DFT-PBEsol gives the band of the antisymmetric C-H stretch of CH3 bonded to N (the higher in wavenumber of 2 such; 2 modes per cell) at the reacting site before the step O-H* + (O)2Hf(C5H5)(NMe2)* → (O)3Hf(C5H5)* + HNMe2 (earlier: HfCp(NMe2)3 binds at O-H and loses NMe2 as HNMe2, then the grafted group loses NMe2 as HNMe2 to another O-H) on amorphous SiO2 with 4.1 OH per nm² (1.5 nm² cell) (remark: one small patch, and a learned potential made the glass) a mean internuclear distance r of the bonds taking part in the stretch of 1.105 angstrom.